Calculated properties

| compound | symmetry | case | method | remark | calculated bandgap energy [eV] | measured |
|---|---|---|---|---|---|---|
| Ag2TcBr6 | R-3, rhombohedral | two-dimensional structure, 1-layer slab | optB88-vdW | - | 0.00 | - |
| Sr2PbF6 | Immm, orthorhombic | - | HSE06 | - | 6.36 | - |
| PtPd5GeSi2 | Amm2 | - | HSE06 | - | 0.00 | - |
| YHOS | P2_1/m, monoclinic | (010) facet, 9.7 Å slab | HSE06 | - | 3.91 | - |
| ordered Mg0.2Cd0.8O | I4/m, tetragonal | (001) facet, 4.6 Å slab | HSE06 | - | 1.69 | - |
| AgCd2AlO4 | I-42m, tetragonal | (100) facet, 10.1 Å slab | HSE06 | - | 1.58 | - |
| Mg2Pt3Al | Cmmm, orthorhombic | (010) facet, 18.5 Å slab | HSE06 | - | 0.00 | - |
| ordered Mg0.4Cd0.6S0.4Se0.6 | Cm, monoclinic | (010) facet, 8.4 Å slab | PBEsol | - | 2.02 | - |
| Ru4SbAs3S4 | P1, triclinic | - | HSE06 | - | 1.73 | - |
| ordered Cs0.5Na0.5CdSb | P-3m1, trigonal | (11-20) facet, 9.7 Å slab | HSE06 | - | 1.14 | - |
| K3F2Br | Immm, orthorhombic | (100) facet, 4.3 Å slab | HSEsol | - | 5.25 | - |
| FeCoPt | Cmcm | - | r2SCAN | - | 0.00 | - |
| CuBiSF2 | Cmcm, orthorhombic | (110) facet, 11.0 Å slab | PBEsol | - | 1.90 | - |
| CuZn2Al | - | (100) film, about 9 Å thick (on the ordered crystal's own axes) | PBEsol | - | 0.00 | - |
| FePd6Zn5 | C2/m, monoclinic | - | HISS | - | 0.00 | - |
| B4CO4 | I-4, tetragonal | (110) facet, 8.1 Å slab | MVS | - | 4.92 | - |
| Sn2Se3 | Pnma | (010) surface, 4.0 Å film | HSE06 | - | 2.81 | - |
| Ga3Al2AsNP3 | C222_1, orthorhombic | - | SCAN | - | 1.45 | - |
| WIr2Ga | P4/mmm, tetragonal | - | HSEsol+SOC | - | 0.00 | - |
| TaCo2Al5 | I4/mmm | (100) surface, 3.9 Å film | PBEsol+SOC | - | 0.00 | - |
| rock-salt NpN | - | (001) facet, 4.8 Å slab | HISS | - | 0.00 | bulk NpN (NaCl type, Fm-3m): band gap = 0 eV (metallic, no gap) |
| CrPd2Au6 | C2/m, monoclinic | (001) facet, 12.1 Å slab | HSE06 | not the ground state | 0.00 | - |
| Hf3P | I-4, tetragonal | (100) facet, 10.6 Å slab | PBEsol | - | 0.00 | - |
| Cu8GaSi2 | Immm, orthorhombic | - | PBEsol | - | 0.00 | - |
| Sc2SiSe | Cmcm | (001) surface, 3.7 Å film | HSE06 | - | 0.00 | - |
| KGaSe2 | C2/c | - | HSE06 | - | 3.41 | - |
| Mg4PtCu | I422, tetragonal | (100) facet, 12.8 Å slab | r2SCAN | - | 0.00 | - |
| B19 VPt | Pmma | (001) surface, 4.7 Å film | PBEsol | - | 0.00 | - |
| GdF3 | Pnma | (010) surface, 10.4 Å film | HSE06 | - | 8.97 | GdF3 (Pnma): band gap = 11.0 eV (film) |
| Cs2PdH4 | P4_2/mnm, tetragonal | (100) facet, 9.2 Å slab | HSE06 | - | 3.93 | - |
| IrCu3 | P4/nmm, tetragonal | (100) facet, 8.0 Å slab | r2SCAN | - | 0.00 | - |
| ScTiN | Pnma | (100) surface, 10.6 Å film | HSE06 | - | 0.00 | - |